Computed values

Formula, Symmetry, Case, Functional, Number of N atoms inserted per formula unit
V3Al, Fm-3m, element: N, the filling of voids (a learned potential's choice of filling), 1